DFT results

1. HfAl2O5 with an amorphous structure, one He atom, closest guest–host pair He···O at 1.99 Å, in one cell's bottleneck, bounded by a ring of 2 Al, 3 Hf and 5 O and centred 1.63 Å from the nearest atom of the glass without the guest: rev-vdW-DF2 on r2SCAN+rVV10 geometries (remark: not checked against measurements; a learned potential made the glass) permeation barrier (highest point on the lowest-barrier path through the glass, relative to the free gas) 1.70 eV, overall diffusion barrier along the optimal minimum-energy path (MEP) through the glass, referenced to the lowest-energy site 1.37 eV
2. normal-density amorphous SiO2 generated by bond switching, one Ne atom, at one cell's limiting aperture, a ring window of 7 Si and 7 O atoms, centered 2.39 Å from the closest atom of the undeformed glass, nearest contact Ne–O 2.49 Å: r2SCAN+rVV10 (remark: this method missed its lab check on average over such films; the glass is a bond-switching model; the top is approximate, as no saddle converged) permeation barrier (highest point on the lowest-barrier path through the glass, relative to the free gas) 0.10 eV, overall diffusion barrier along the optimal minimum-energy path (MEP) through the glass, referenced to the lowest-energy site 0.25 eV, permeation-barrier zero-point correction ΔE_ZPE 0.02 eV
3. hydrogenated amorphous silicon carbide (a-SiC:H, 42 at.% H, Si40C44H60 cell), one H2 molecule: rev-vdW-DF2 on r2SCAN+rVV10 geometries (remark: not checked against measurements; the glass is a bond-switching model) permeation energy barrier ΔE_perm (top of the easiest pathway through the glass, with the free gas as zero), median value for 5 cells 0.82 eV, median diffusion activation energy ED (5 cells, maximum along the most favourable pathway through the glass, measured from the most stable site) 0.90 eV
4. Si4O5N2 with an amorphous structure, one NH3 molecule, at one cell's bottleneck, in a ring of 7 Si, 2 N and 5 O atoms, centred 1.79 Å from the nearest atom of the undisturbed glass, closest contact N to Si 1.80 Å: r2SCAN+rVV10 (remark: not checked against measurements; a learned potential made the glass; bonds of the glass change) permeation barrier (highest point on the lowest-barrier path through the glass, relative to the free gas) 1.00 eV, overall diffusion barrier along the optimal minimum-energy path (MEP) through the glass, referenced to the lowest-energy site 2.09 eV, permeation-barrier zero-point correction ΔE_ZPE 0.20 eV
5. fluorosilicate glass (SiOF) with 7% F (modelled as Si36F8O68), one NH3 molecule: r2SCAN on r2SCAN+rVV10 geometries (remark: not checked against measurements; the glass is a bond-switching model; in some cells a lower path may be missing) permeation energy barrier ΔE_perm (top of the easiest pathway through the glass, with the free gas as zero), median value for 5 cells 0.43 eV, median diffusion activation energy ED (5 cells, maximum along the most favourable pathway through the glass, measured from the most stable site) 0.72 eV
6. H-free amorphous silicon oxycarbide with 9 at.% C (Si42C10O64 model), one CH4 molecule, at one cell's limiting aperture, a ring window of 7 Si and 7 O atoms, centered 2.31 Å from the closest atom of the undeformed glass, nearest contact H–O 2.12 Å: r2SCAN on r2SCAN+rVV10 geometries (remark: not checked against measurements; the glass is a bond-switching model) permeation barrier (highest point on the lowest-barrier path through the glass, relative to the free gas) 1.67 eV, overall diffusion barrier along the optimal minimum-energy path (MEP) through the glass, referenced to the lowest-energy site 1.78 eV
7. amorphous Si36O75H6 cell representing SiO2 with one OH per six silicon atoms, one Xe atom, at the migration bottleneck of one glass model, centred 1.1 Å from the nearest atom before gas insertion, tightest contact 2.69 Å from guest Xe to host H: PBE0-D3(BJ) on r2SCAN+rVV10 geometries (remark: not checked against measurements; the glass is a bond-switching model) permeation barrier (highest point on the lowest-barrier path through the glass, relative to the free gas) 1.37 eV, overall diffusion barrier along the optimal minimum-energy path (MEP) through the glass, referenced to the lowest-energy site 1.46 eV
8. borophosphosilicate glass with three B and two P to 14 Si (modelled as Si28B6P4O75), one triplet O2 molecule: PBE0-D3(BJ) on r2SCAN+rVV10 geometries (remark: not checked against measurements; the glass is a bond-switching model; the search can miss sites where the gas takes an electron or reacts) permeation energy barrier ΔE_perm (top of the easiest pathway through the glass, with the free gas as zero), median value for 5 cells 0.69 eV, median diffusion activation energy ED (5 cells, maximum along the most favourable pathway through the glass, measured from the most stable site) 0.83 eV